Simulation summary

1. CH2CHC adsorbed on Mo(110): rev-vdW-DF2 adsorbate net charge from Bader charge analysis -1.23 e, ΔWF on adsorption, 1.12 nm² per adsorbate -0.25 eV, wavenumber of the stiffest harmonic adsorbate mode 3029 cm-1
2. CO adsorbed on Ru(0001) precovered with 5.9 N per nm², 1.02 nm² cell: rev-vdW-DF2 adsorbate net charge from Bader charge analysis -0.16 e, adsorbate-induced work function change 0.12 eV, wavenumber of the stiffest harmonic adsorbate mode 1992 cm-1
3. hexafluorobutadiene adsorbed on amorphous SiO2 with 4.1 OH per nm², intact molecule, surface coverage 0.69 nm^-2: r2SCAN+rVV10 (remark: one small patch, and a learned potential made the glass; the surface is metastable, as it has a lower form) Q_Bader(adsorbate), net -0.02 e, ΔE_vac on adsorption 0.01 eV